Computed values

[DFT (r2SCAN)] HgTlInSnBr4 (Cm, monoclinic): calculated density = 5.961 g/cc, mean NN distance = 3.060 angstrom, cell parameter a = 13.69 angstrom, b-axis lattice constant = 4.460 angstrom, c-axis lattice parameter = 9.475 angstrom, cell angle beta (conventional cell) = 112.6 °
[DFT (r2SCAN)] SrYInSnO6 (R3, rhombohedral): calculated density = 5.949 g/cc, mean NN distance = 2.147 angstrom, cell parameter a = 5.712 angstrom, c-axis lattice parameter = 15.00 angstrom, mean bond length between the Y site and its 6 nearest neighbours = 2.272 angstrom
[DFT (r2SCAN)] Ba2Rh4Ge2AsP (Amm2, orthorhombic): calculated density = 7.321 g/cc, mean NN distance = 2.566 angstrom, cell parameter a = 5.738 angstrom, b-axis lattice constant = 5.736 angstrom, c-axis lattice parameter = 12.92 angstrom, avg. distance from P to its 4 NNs = 2.309 angstrom
[DFT (r2SCAN)] zinc cadmium aluminum selenide (Zn2CdAl2Se6) (P1, triclinic): calculated density = 4.624 g/cc, mean NN distance = 2.412 angstrom, cell parameter a = 7.001 angstrom, b-axis lattice constant = 7.006 angstrom, c-axis lattice parameter = 7.619 angstrom, avg. distance from Zn to its 4 NNs = 2.461 angstrom
[DFT (PBEsol)] potassium chromium oxide (KCrO2) (Cmcm, orthorhombic): calculated density = 4.388 g/cc, mean NN distance = 2.163 angstrom, cell parameter a = 3.044 angstrom, b-axis lattice constant = 5.196 angstrom, c-axis lattice parameter = 11.78 angstrom, mean bond length between the K site and its 2 nearest neighbours = 2.599 angstrom
[DFT (r2SCAN)] FeCd2 (Cmcm): calculated density = 8.720 g/cc, mean NN distance = 2.780 angstrom, cell parameter a = 2.891 angstrom, b-axis lattice constant = 16.12 angstrom, c-axis lattice parameter = 4.586 angstrom, mean bond length between the Cd site and its 12 nearest neighbours = 2.989 angstrom
[hybrid DFT (HSE06)] AgAlSeTe (Cc, monoclinic): calculated density = 5.116 g/cc, mean NN distance = 2.532 angstrom, cell parameter a = 8.765 angstrom, b-axis lattice constant = 8.772 angstrom, c-axis lattice parameter = 7.133 angstrom, cell angle beta (conventional cell) = 126.1 °
[DFT (r2SCAN)] gold gallium telluride (AuGaTe2) (I-42d, tetragonal): calculated density = 7.203 g/cc, mean NN distance = 2.676 angstrom, cell parameter a = 6.261 angstrom, c-axis lattice parameter = 12.28 angstrom, mean bond length between the Au site and its 4 nearest neighbours = 2.731 angstrom